Computed values

PBEsol (partly with r2SCAN force constants) + T-matrix and Boltzmann transport run on 3C-SiC (space group F-43m), interstitial B, charge +1, no free-carrier scattering, 1e20 defects/cm³, 300 K, relaxation-time approximation (remark: the same calculation in r2SCAN missed its lab check on dopants that give free carriers; the defect's scattering is probably a little low; may not be converged in the phonon mesh; from a small supercell, whose images affect the defect strongly) finished: ν at 50% cumulative κ_L = 3.7 THz, MFP below which phonons contribute 50% of the lattice thermal conductivity = 950 nm
HSE06 (partly with r2SCAN force constants) + T-matrix and Boltzmann transport run on IGZO (space group R3m, rhombohedral), Pt_Zn defect, 300 K, relaxation time approx., ordered approximant, 1e20 defects/cc, each with charge +2 and 2 unpaired e⁻, excl. free-carrier scattering (remark: the same calculation in r2SCAN missed its lab check on dopants that give free carriers; the defect's scattering is probably a little low; leaves out scattering by the defect's spin or reorientation; the real, disordered material conducts heat much less well) finished: ν at 50% cumulative κ_L = 1.4 THz, MFP below which phonons contribute 50% of the lattice thermal conductivity = 160 nm
PBEsol (partly with r2SCAN force constants) + T-matrix and Boltzmann transport run on elemental silicon, C_i defect, charge state 0, defect concentration 1×10²⁰ cm⁻³, T = 300 K, within the RTA (remark: the same calculation in r2SCAN missed its lab check; rough, as its electronic state depends on the k-points; rough, as it relaxed to another structure than r2SCAN's; that move may be an artifact of one k-point; rough, as its distortion may be an artifact of one k-point) finished: ν at 50% cumulative κ_L = 1.4 THz, MFP below which phonons contribute 50% of the lattice thermal conductivity = 410 nm
PBEsol (partly with r2SCAN force constants) + T-matrix and Boltzmann transport run on alpha-Al2O3 (space group R-3c), Sb on Al's site, charge +2, no free-carrier scattering, 1e20 defects/cm³, 300 K, relaxation-time approximation (remark: the same calculation in r2SCAN missed its lab check on dopants that give free carriers; the defect's scattering is probably a little low) finished: ν at 50% cumulative κ_L = 3.9 THz, MFP below which phonons contribute 50% of the lattice thermal conductivity = 38 nm
r2SCAN + T-matrix and Boltzmann transport run on β-trisilicon tetranitride, Li_Si defect, -3 charge state, 1 × 10²⁰ defects per cm³, at 300 K within the relaxation time approximation, excluding scattering by free carriers (remark: this method missed its lab check on dopants that give free carriers; the defect's scattering is probably a little low; this method makes the pure crystal's conductivity far too high) finished: ν at 50% cumulative κ_L = 3.4 THz, MFP below which phonons contribute 50% of the lattice thermal conductivity = 440 nm
r2SCAN + T-matrix and Boltzmann transport run on rutile stannic oxide, Mg_Sn defect, -2 charge state, 1 × 10²⁰ defects per cm³, at 300 K within the relaxation time approximation, excluding scattering by free carriers (remark: this method missed its lab check on dopants that give free carriers; the defect's scattering is probably a little low) finished: ν at 50% cumulative κ_L = 2.7 THz, MFP below which phonons contribute 50% of the lattice thermal conductivity = 85 nm
r2SCAN + T-matrix and Boltzmann transport run on monoclinic gallia, W_Ga defect, Ga(oct) site, q = +3, N_def = 1×10²⁶ m⁻³, 300 K, relaxation-time approx., no scattering by free electrons or holes (remark: this method missed its lab check on dopants that give free carriers; the defect's scattering is probably a little low; the change in the bonds probably reaches beyond the atoms calculated) finished: ν at 50% cumulative κ_L = 2.2 THz, MFP below which phonons contribute 50% of the lattice thermal conductivity = 34 nm
PBEsol (partly with r2SCAN force constants) + T-matrix and Boltzmann transport run on germanium, Re_Ge defect, -1 charge state, 1 × 10²⁰ defects per cm³, at 300 K within the relaxation time approximation, excluding scattering by free carriers (remark: the same calculation in r2SCAN missed its lab check on dopants that give free carriers; the host's gap nearly or wholly closes in this functional) finished: ν at 50% cumulative κ_L = 0.93 THz, MFP below which phonons contribute 50% of the lattice thermal conductivity = 810 nm
r2SCAN + T-matrix and Boltzmann transport run on wurtzite AlN (space group P63mc), interstitial Ta, charge +5, no free-carrier scattering, 1e20 defects/cm³, 300 K, relaxation-time approximation (remark: this method missed its lab check on dopants that give free carriers; the defect's scattering is probably a little low) finished: ν at 50% cumulative κ_L = 4.2 THz, MFP below which phonons contribute 50% of the lattice thermal conductivity = 92 nm
r2SCAN + T-matrix and Boltzmann transport run on monoclinic hafnium dioxide (space group P2_1/c, monoclinic), Si_Hf defect, -2 charge state, 1 × 10²⁰ defects per cm³, at 300 K within the relaxation time approximation, excluding scattering by free carriers (remark: this method missed its lab check on dopants that give free carriers; the defect's scattering is probably a little low; the host's anharmonic force constants fit less well than usual) finished: ν at 50% cumulative κ_L = 2.1 THz, MFP below which phonons contribute 50% of the lattice thermal conductivity = 36 nm
r2SCAN + T-matrix and Boltzmann transport run on zinc-blende boron monophosphide (space group F-43m, cubic), Li_i defect, +1 charge state, 1 × 10²⁰ defects per cm³, at 300 K within the relaxation time approximation, excluding scattering by free carriers (remark: this method missed its lab check on dopants that give free carriers) finished: ν at 50% cumulative κ_L = 4.8 THz, MFP below which phonons contribute 50% of the lattice thermal conductivity = 720 nm
PBEsol (partly with r2SCAN force constants) + T-matrix and Boltzmann transport run on gallium(III) arsenide, N_i defect, -1 charge state, 1 × 10²⁰ defects per cm³, at 300 K within the relaxation time approximation, excluding scattering by free carriers (remark: the same calculation in r2SCAN missed its lab check on dopants that give free carriers; the defect's scattering is probably a little low; from a small supercell, whose images affect the defect strongly; rough, as it relaxed to another structure than r2SCAN's; that move may be an artifact of one k-point; rough, as its distortion may be an artifact of one k-point) finished: ν at 50% cumulative κ_L = 1.6 THz, MFP below which phonons contribute 50% of the lattice thermal conductivity = 80 nm
PBEsol (partly with r2SCAN force constants) + T-matrix and Boltzmann transport run on zinc-blende GeSi (space group F-43m), interstitial Li, ordered model, charge +1, no free-carrier scattering, 1e20 defects/cm³, 300 K, relaxation-time approximation (remark: the same calculation in r2SCAN missed its lab check on dopants that give free carriers; the real, disordered material conducts heat much less well) finished: ν at 50% cumulative κ_L = 1.8 THz, MFP below which phonons contribute 50% of the lattice thermal conductivity = 1000 nm
PBEsol (partly with r2SCAN force constants) + T-matrix and Boltzmann transport run on cubic boron monoarsenide (space group F-43m, cubic), F_As defect, q = -1, S = 1/2, F relaxed off-site, no electron-phonon scattering, defect density 1e20 cm⁻³, RTA at 300 K (remark: the same calculation in r2SCAN missed its lab check on dopants that give free carriers; leaves out scattering by the defect's spin or reorientation) finished: ν at 50% cumulative κ_L = 1.7 THz, MFP below which phonons contribute 50% of the lattice thermal conductivity = 730 nm
HSE06 (partly with r2SCAN force constants) + T-matrix and Boltzmann transport run on carbon (space group Fd-3m, cubic), Se_C defect, charge state 0, defect concentration 1×10²⁰ cm⁻³, T = 300 K, within the RTA (remark: the same calculation in r2SCAN missed its lab check; from a small supercell, whose images affect the defect strongly; rough, as an atom is too loosely held to be harmonic; rough, as it relaxed to another structure than r2SCAN's; that move may be an artifact of one k-point; rough, as its distortion may be an artifact of one k-point) finished: ν at 50% cumulative κ_L = 16 THz, MFP below which phonons contribute 50% of the lattice thermal conductivity = 54 nm
r2SCAN + T-matrix and Boltzmann transport run on gallium(III) phosphide, F_P defect, 1×10²⁰ cm⁻³ neutral defects, fluorine relaxed off-site into a vacancy–interstitial-like configuration, at 300 K in the relaxation time approximation (remark: this method missed its lab check) finished: ν at 50% cumulative κ_L = 1.2 THz, MFP below which phonons contribute 50% of the lattice thermal conductivity = 680 nm
HSE06 (partly with r2SCAN force constants) + T-matrix and Boltzmann transport run on bixbyite indium sesquioxide, Fe_i defect, 300 K, defect conc. 1E20/cm3, q = +2, 4 unpaired e⁻, relaxation-time approx., excl. free-carrier scattering (remark: the same calculation in r2SCAN missed its lab check on dopants that give free carriers; the defect's scattering is probably a little low; leaves out scattering by the defect's spin or reorientation; may not be converged in the phonon mesh; rough, as an atom is too loosely held to be harmonic; rough, as it relaxed to another structure than r2SCAN's; that move may be an artifact of one k-point) finished: ν at 50% cumulative κ_L = 1.3 THz, MFP below which phonons contribute 50% of the lattice thermal conductivity = 55 nm